ordered CdS0.75Se0.25 (space group No. 6); GLLB-SC; hole mass (harmonic mean over directions) 0.395 m_e
ScIn2GaN4 (space group P3m1), +2.4% biaxial strain in the (0001) plane, other dimensions held; WC; hole mass (harmonic mean over directions) 0.330 m_e
YLuF6 (space group No. 10); GGA-PBEsol (remark: doubtful); hole mass (harmonic mean over directions) 2.221 m_e
Cs2Ge2Cl5Br (space group No. 65); LDA; hole mass (harmonic mean over directions) 0.056 m_e
Os4GeSi3 (space group R3), -1.5% biaxial strain in the (11-20) plane; GGA-PBEsol (remark: doubtful); hole mass (harmonic mean over directions) 1.292 m_e
YAl3B2N6 (space group No. 156), lattice parameters set to InAl3B2N6 values; GGA-PBEsol; hole mass (harmonic mean over directions) 0.801 m_e
MgZn5O6 (space group No. 156), (10-10) in-plane biaxial strain of +1.6%; GLLB-SC; hole mass (harmonic mean over directions) 0.915 m_e
Mg2HfGeO6 (space group No. 146); TASK (remark: doubtful); hole mass (harmonic mean over directions) 1.480 m_e
CrGaO3 (space group R32), +0.75% biaxial strain in the (0001) plane; GGA-PBEsol (remark: doubtful); hole mass (harmonic mean over directions) 3.613 m_e
KNbO2S (space group No. 99); GGA-PBE (remark: doubtful); hole mass (harmonic mean over directions) 1.362 m_e
Zn3SeTe2 (space group No. 44); LDA; hole mass (harmonic mean over directions) 0.194 m_e; shear modulus (Hill average) 23.90 GPa; Young's modulus (Hill average) 62.76 GPa; Poisson's ratio (Hill average) 0.313; longitudinal speed of sound in a polycrystal 3.942 km/s
Mg3HgZn2O6 (space group No. 8); GGA-PBEsol (remark: doubtful); hole mass (harmonic mean over directions) 0.994 m_e
SrCaTiSnO6 (space group I-4); LDA (remark: doubtful); hole mass (harmonic mean over directions) 2.275 m_e
PbSc2B2O7 (space group No. 155); vdW-DF-cx (remark: doubtful); hole mass (harmonic mean over directions) 7.569 m_e
Ga3PAs2 (space group No. 9), (010) in-plane biaxial strain of +2.25%; LDA; hole mass (harmonic mean over directions) 0.084 m_e; energy relative to the unstrained cell 11.19 meV/atom; mean in-plane stress, positive in tension 3.641 GPa
ordered W0.5Mo0.5O3 (space group No. 4), +2% [100] uniaxial strain; GGA-PBE (remark: doubtful); hole mass (harmonic mean over directions) 1.928 m_e